{"formula": "ordered Zn0.5Cd0.5In2O4", "sg": "I-4m2", "case": "Sn replacing In, 1-in-8 replacement", "xc": "DFT-PBEsol", "remark": "doubtful", "substitution energy E_sub [eV]": 0.13}
{"formula": "CsCl-type LiHg", "sg": "Pm-3m", "case": "Pb substituting for Hg, 1 in 16", "xc": "SCAN", "remark": "doubtful: it includes the strain energy of another functional's geometry", "substitution energy E_sub [eV]": 0.11}
{"formula": "In2Ga2AsSb3", "sg": "P1", "case": "Cd substituting for Ga (next to 4 Sb), 1 in 8", "xc": "DFT-r2SCAN", "remark": "doubtful", "substitution energy E_sub [eV]": 0.70}
{"formula": "NbWSe2Te2", "sg": "P3m1", "case": "I replacing Te (next to 3 Nb), 1-in-8 replacement", "xc": "PBE+D3(BJ)", "substitution energy E_sub [eV]": -0.73}
{"formula": "TiGeO4", "sg": "Pnc2", "case": "Al substituting for Ti, 1 in 4", "xc": "RPBE", "remark": "doubtful: it includes the strain energy of another functional's geometry", "substitution energy E_sub [eV]": 2.67}
{"formula": "ordered Mg0.625Zn0.375O", "sg": "P-1", "case": "Ga replacing Zn (site 2 of 2), 1-in-6 replacement", "xc": "DFT-PBE", "substitution energy E_sub [eV]": 1.05}
{"formula": "Hf4CoIr3Sb4", "sg": "P-43m", "case": "Bi replacing Sb, 1-in-8 replacement", "xc": "PET-OMAD-S (machine-learned potential)", "substitution energy E_sub [eV]": 1.02}
{"formula": "ScInAlN3", "sg": "P3m1", "case": "O replacing N (next to 3 Al and 3 Sc), 1-in-12 replacement", "xc": "DFT (LDA)", "substitution energy E_sub [eV]": -1.97}